Simulation summary

| Formula | Symmetry | Case | Method | Remark | Result |
|---|---|---|---|---|---|
| fluorite-type nickel disilicide | - | substitutional Mn impurity at the Si site, 1/16 substitution | r2SCAN | - | a-axis lattice constant 5.388 Å; mean dopant-site bond length (CN = 4) 2.407 Å; relative change in mean atomic volume -0.071 % |
| MoZn3 | Pm-3m | (111) surface, 6.6 Å film | HSE06 | - | electron work function 4.35 eV |
| silver indium telluride (AgInTe2) | No. 122 | substitutional Bi impurity at the Te site, 1/16 substitution | PBEsol | doubtful: the moment doesn't fit the electron count, so bands are partly filled on this k-mesh | theoretical energy of the lowest unoccupied state relative to the highest occupied state 0.000 eV |
| Mo3VSe8 | P-6m2 | neutral Se vacancy (site 4 of 4), 36-atom cell | HISS | - | net μ_spin per cell 3.02 Bohr magnetons; maximum atom-resolved spin moment 1.326 Bohr magnetons |
| MgAgAs-type TiPtGe | - | substitutional Ta impurity at the Ti site, 1/8 substitution | MACE-MPA-0 (machine-learned potential) | - | substitution energy 1.50 eV |
| Rh2Au3Zn4 | P-3m1 | neutral Rh-on-Au antisite (next to 6 Rh and 8 Zn), 36-atom cell, from the pure elements | r2SCAN+SOC | doubtful: it includes the strain energy of another functional's geometry | E_f -0.49 eV |
| Cs2Au4AsP | No. 38 | - | r2SCAN | - | volume 32.5 A^3/atom |
| HfPt2Ni | No. 123 | substitutional Ta impurity at the Hf site, 1/8 substitution | HSE06 | - | DOS near E_F (about ±0.4 eV) 0.348 states/eV per atom |